BaMgNiF6 (#163) by DFT-HSE06 -> sizes of the largest moments within atomic spheres (Ni) 1.76 μB